We ran RPBE on rescaled r²SCAN geometries on cleavage fracture along a (100) sheet of B_i defects in Cu (copper) (Fm3̄m) (3.92 B per nm² or 1 per 4 primitive cells of the plane, neutral cell, cut between atomic planes 1.79 Å apart) (remark: not checked against measurements) and found that its change in the relaxed work of separation per B atom (its segregation energy from the crystal to the new surface, negative if it embrittles) is -0.60 eV, its relative change in the relaxed work of separation (from the pure crystal's) is -14.4 % and its relaxed work of separation (both faces together) is 2.13 J/m².